Computed values

| Compound | Space group | System | Functional | Remark | Result |
|---|---|---|---|---|---|
| monoclinic ZrY5N6 | C2/m | - | DFT (r2SCAN) | - | volume 14.1 Å³ per atom |
| orthorhombic Y2SiSe | Cmcm | - | DFT (r2SCAN) | - | mass density 5.17 g/cm3; decomposition energy (negative if stable) 60 meV atom⁻¹; atomization energy per atom 5.34 eV per atom; total DOS at the Fermi energy 0.39 per eV per atom |
| cubic TaTi3C4 | Pm-3m | - | DFT (r2SCAN) | - | r2SCAN square-wire resistivity ρ (w = 8 nm, T = 300 K) 20.8 μΩ-cm |
| (113)-oriented monoclinic CuSc3Ge3 surface | C2/m | - | DFT (r2SCAN) | - | surface formation energy 1.31 J m-2 |
| monoclinic HfAgRbTe3 | P2_1/m | - | r2SCANh | - | magnetic moment 0.00 μB per atom |
| rhombohedral AlFe3Hf2 | R-3m | - | DFT (r2SCAN) | - | maximum atomic magnetic moment μ_max 2.18 μ_B; saturation magnetization 0.56 T; magnitude of the spin polarization at the Fermi level 12 % |
| tetragonal TiHf2O6 | P4_2/mnm | compare: mixture | RPBE | - | electronic band gap from the Hammer–Hansen–Nørskov (RPBE) functional 2.57 eV |
| FeCuAl | P4/nmm | - | DFT (r2SCAN) | - | mass density 6.59 g/cm3; decomposition energy (negative if stable) 27 meV atom⁻¹; atomization energy per atom 4.26 eV per atom; total DOS at the Fermi energy 0.45 per eV per atom |
| monoclinic Sc3Te2Se2 | C2/m | - | Ziman's formula (on r2SCAN's electron-phonon coupling, with PBEsol's spin-orbit correction) | - | temperature coefficient of the phonon-limited resistivity at 300 K (r2SCAN, with any spin-orbit correction) 0.365 % per K |
| hexagonal Ta7YO19 | P-6c2 | - | Boltzmann equation in r2SCAN | - | ratio of coherence conductivity κc to total lattice thermal conductivity κL at 300 K (BTE with the r2SCAN functional) 31.93 %; mean phonon Γ/ω at 300 K (r2SCAN BTE) 4.81 %; directionally averaged lattice contribution to the thermal conductivity at 300 K (DFT, r2SCAN) 2.3 W/m-K |
| monoclinic TaSmO4 | P2/c | - | DFT (r2SCAN) | - | volume 12.8 Å³ per atom |
| (20-1)-oriented monoclinic Ni8ScP2 surface | C2/m | spin polarization neglected | DFT (r2SCAN) | - | surface formation energy 2.11 J m-2 |
| tetragonal Al2CuAgS4 | I-4 | - | the Bethe-Salpeter equation for an X-ray absorption spectrum (on r2SCAN's bands) | - | Bethe–Salpeter S 1s photoabsorption cross section at the lowest-energy peak 0.28 Mb |
| TiV2O4 | Cmmm | temperature: 300 | r2SCAN+U | without scattering by spins | largest eigenvalue of κ_lat (r2SCAN+U, phonon BTE, T = 300 K) 19.52 W/m-K; average κL at 300 K without isotope scattering (r2SCAN+U, phonon BTE) 12.51 W/m-K; lattice thermal conductivity along the a axis at 300 K from the Boltzmann transport equation with r2SCAN+U 9.68 W/m-K; r2SCAN+U phonon thermal conductivity in the b direction at 300 K from the Boltzmann transport equation 8.21 W/m-K; phonon thermal conductivity in the c direction at 300 K from the BTE with r2SCAN+U force constants 19.52 W/m-K |
| rhombohedral Sc3BiTe2 | R-3m | - | r2SCAN+D4 | - | magnetic moment 0.00 μB per atom |
| monoclinic CuBa2TeO6 | C2/m | - | r2SCAN+U | - | maximum atomic magnetic moment μ_max 0.69 μ_B; saturation magnetization 0.00 T; magnetic energy difference ΔE = E_other − EFM (lowest-energy other order) -12 meV per magnetic atom |
| chalcopyrite SnMgAs2 | I-42d | - | r2SCAN+rVV10 | - | magnetic moment 0.00 μB per atom |
| Rb3TbI6 | C2 | - | r2SCAN+rVV10 | - | bulk modulus 7 GPa |
| tetragonal ZnHf5Sb2 | I4/mcm | - | Meep, on r2SCAN | - | polarization extinction ratio (PER) of the wire grid at 365 nm 24.3 dB; transmission of the wire grid at 365 nm 66 % |
| rhombohedral Sc5N4 | R-3m | - | DFT (r2SCAN) | - | phonon-limited resistivity at 300 K along the most conductive direction (r2SCAN, with any spin-orbit correction) 26.94 μΩ-cm |
| hexagonal Ga3Pd2Ce | P6/mmm | - | DFT (r2SCAN) | - | shear modulus G 55 GPa; Young modulus 143 GPa |
| CrVO4-type InPO4 | Cmcm | - | hybrid DFT (HSE06) | - | magnetic moment 0.00 μB per atom |
| monoclinic MoTaCa2O6 | P2_1/c | temperature: 300, grain: 20 | r2SCAN+U | - | four-phonon scattering fraction for heat-carrying modes at 300 K from the Boltzmann transport equation with r2SCAN+U 6.9 %; mean free path at which the normalized cumulative κph reaches 0.5 at 300 K in r²SCAN+U BTE calculations 40.0 nm |
| BaSnS3 | Pnma | - | DD-r2SCANH with spin-orbit coupling | - | calculated band gap Eg 1.96 eV |
| orthorhombic Re2YSiC | Pnma | - | DFT (r2SCAN) | - | volume 15.6 Å³ per atom |
| cubic InAuLi2 | F-43m | - | DFT (r2SCAN) | - | E_f -0.52 eV per atom |
| monoclinic Dy5Se7 | C2/m | - | DFT (r2SCAN) | - | E_f -2.17 eV per atom |
| ZnGa2GeN4 | I-42m | - | a photodiode's simulation (drift-diffusion, with HSE06's gap and carriers and r2SCAN's spectrum) | for evenly absorbed light, since the calculation absorbs none | bandwidth (BW) as a photodiode 54.30 GHz; J_sat 23099.7 A/cm² |
| monoclinic Ag3CsSe2 | C2/m | - | hybrid DFT (HSE06) | - | calculated direct gap Eg^dir 0.97 eV |
| (151)-oriented orthorhombic Al4ThSi2 surface | Cmmm | - | DFT (r2SCAN) | - | surface formation energy 0.98 J m-2 |
| rhombohedral AlZnAsSe | R3m | - | G0W0 with spin-orbit coupling | - | calculated band gap Eg 2.67 eV |
| (001)-oriented monoclinic Ge2Te3 surface | C2/c | - | DFT (r2SCAN) | - | surface formation energy 0.04 J m-2 |